crystal	space group	case	method	remark	result
lithium bismuth oxide LiBiO2	P4mm	-	LDA	doubtful: the cell is unstable against strain in DFT	stiffness matrix element C11 136.0 GPa; stiffness matrix element C12 147.4 GPa; stiffness matrix element C13 14.43 GPa; stiffness matrix element C33 80.52 GPa; stiffness matrix element C44 10.16 GPa
hafnium molybdenum nitride HfMo3N4	P4/mmm	-	MACE-MPA-0 (machine-learned potential)	without LO-TO splitting	ω_max(Γ) 607 cm^-1
vanadium palladium nickel silicide V2PdNiSi2	R3m	-	PET-OMat-S (machine-learned potential)	-	average volume per atom 15.1 Å³ per atom
intermetallic HfZr	P-6m2	+2% (0001) biaxial strain, out-of-plane dimension fixed	PBEsol	-	DOS near E_F (about ±0.2 eV) 0.909 states/eV per atom; avg. Fermi velocity v_F 3.100 10⁵ m/s; energy relative to the unstrained structure 12.38 meV/atom; avg. in-plane stress (+ = tension) 4.415 GPa